DFT results

crystal	symmetry	method	remark	formation energy [eV per atom]
Sr2Ag2ZrSe5	C2/m	BLYP	doubtful: it includes the strain energy of another functional's geometry	-1.3
RuRhNi3	Cm	DFT (PBEsol)	-	0.0
KHI2	I4/mcm	vdW-DF-cx	-	-1.1
TiTa2Si2	P4/mbm	BEEF-vdW	doubtful: it includes the strain energy of another functional's geometry	-0.7
Co3Ni2Si10	I4/mmm	SevenNet-0 (machine-learned potential)	-	-0.4
ruthenium monoboride	P6_3/mmc	DFT (PBEsol)	-	-0.3
In2AsBi	I-42d	SevenNet-l3i5 (machine-learned potential)	-	-0.1
Sc6N5	C2/m	MACE-MPA-0 (machine-learned potential)	-	-1.8